| compound | system | method | remark | log10 of the permeability in mol/(m s Pa) (that cell's, dilute gas, 25 °C) | log10 of the permeability in mol/(m s Pa) (that cell's, dilute gas, 200 °C) | log10 of the permeability in mol/(m s Pa) (that cell's, dilute gas, 400 °C) | log10 of the permeability in mol/(m s Pa) (that cell's, dilute gas, 900 °C) |
|---|---|---|---|---|---|---|---|
| densified amorphous SiO2 | one CO molecule, at one cell's bottleneck, in a ring of 9 Si and 9 O atoms, centred 2.03 Å from the nearest atom of the undisturbed glass, closest contact C to O 2.32 Å | transition-state theory on r2SCAN+rVV10 | not checked against measurements; the glass is a bond-switching model; uncertain by an order of magnitude or more; a real film may be far more permeable | -35.9 | -28.4 | -24.6 | -20.6 |